DFT results

Mn3Al9Ga (Cc) (far pair) was studied in LDA, where its density of states within about 0.4 eV of the Fermi level equals 0.539 states/eV per atom, its spin polarisation near the Fermi level equals -3.11 %, its net spin moment of the cell equals 7.82 μB and its largest spin moment on one atom equals 1.637 μB. Within GGA-PBEsol, the Ti_Zr defect (site 1 of 2) in C7 Ta4 Zr3 (C2/m, #12) (sublattice concentration 1/9) is found to have a density of states within about 0.4 eV of the Fermi level of 0.276 states/eV per atom.